First-principles data

formula & space group & theory & result \\
\hline
TaHPo2 & R3m & r2SCAN+rVV10 & 5d orbital population per Ta atom (occupied states) 4.0; occupied Ta 5d band center relative to the valence band maximum -2.57 eV; 1s orbital population per H atom (occupied states) 1.1; occupied H 1s band center relative to the valence band maximum -5.73 eV; 6p orbital population per Po atom (occupied states) 4.1; occupied Po 6p band center relative to the valence band maximum -2.55 eV \\
Mn2GeTe2F2 & P-4m2 & r²SCAN & 3d orbital population per Mn atom (occupied states) 5.3; occupied Mn 3d band center relative to the valence band maximum -3.80 eV; 4s orbital population per Ge atom (occupied states) 1.9; occupied Ge 4s band center relative to the valence band maximum -7.58 eV; 4p orbital population per Ge atom (occupied states) 2.0; occupied Ge 4p band center relative to the valence band maximum -3.61 eV \\
Ba2AgO2F & R-3m & r²SCAN & 4d orbital population per Ag atom (occupied states) 9.7; occupied Ag 4d band center relative to the valence band maximum -2.70 eV; 5p orbital population per Ba atom (occupied states) 5.8; occupied Ba 5p band center relative to the valence band maximum -11.03 eV; 2p orbital population per O atom (occupied states) 5.4; occupied O 2p band center relative to the valence band maximum -1.45 eV \\
Rb4At3Br & Cmmm & r2SCAN+rVV10 & 4p orbital population per Rb atom (occupied states) 6.0; occupied Rb 4p band center relative to the valence band maximum -9.87 eV; 6p orbital population per At atom (occupied states) 5.7; occupied At 6p band center relative to the valence band maximum -0.59 eV; 4p orbital population per Br atom (occupied states) 5.8; occupied Br 4p band center relative to the valence band maximum -1.35 eV \\
LaSn3Se6 & P21/m & r2SCAN+rVV10 & 5d orbital population per La atom (occupied states) 1.8; 4f orbital population per La atom (occupied states) 0.2; centre of gravity of the occupied La 4f states with respect to the Fermi energy -1.99 eV; 5s orbital population per Sn atom (occupied states) 1.6; centre of gravity of the occupied Sn 5s states with respect to the Fermi energy -6.77 eV; 5p orbital population per Sn atom (occupied states) 1.9 \\
LaEuIr2B2N2 & P4mm & r²SCAN & 5d orbital population per La atom (occupied states) 1.6; centre of gravity of the occupied La 5d states with respect to the Fermi energy -3.41 eV; 4f orbital population per La atom (occupied states) 0.2; centre of gravity of the occupied La 4f states with respect to the Fermi energy -2.52 eV; 5d orbital population per Eu atom (occupied states) 1.3; centre of gravity of the occupied Eu 5d states with respect to the Fermi energy -3.38 eV \\
K4W2O6S2·3H2O & C2/c & r²SCAN & 3p orbital population per K atom (occupied states) 6.0; occupied K 3p band center relative to the valence band maximum -11.51 eV; 5d orbital population per W atom (occupied states) 3.5; occupied W 5d band center relative to the valence band maximum -3.53 eV; 2p orbital population per O atom (occupied states) 4.9; occupied O 2p band center relative to the valence band maximum -2.61 eV \\
Ra2CoMoO6 & Fm-3m & r2SCAN+U & 3d orbital population per Co atom (occupied states) 7.2; occupied Co 3d band center relative to the valence band maximum -2.72 eV; 4d orbital population per Mo atom (occupied states) 3.4; occupied Mo 4d band center relative to the valence band maximum -4.03 eV; 2p orbital population per O atom (occupied states) 5.1; occupied O 2p band center relative to the valence band maximum -2.14 eV \\